Simulation summary

At the r2SCAN+rVV10 with HSE06 band edges level, BaTiF6(10-10) covered by CsCuO(100) shows a valence-band offset (film minus the substrate) of 5.83 eV and a conduction-band offset (film minus the substrate) of 1.38 eV.
According to r2SCAN with HSE06 band edges, SrSi in contact with Si(100) has a Schottky barrier to the conduction band of 0.393 eV and a Schottky barrier to the valence band of 0.726 eV.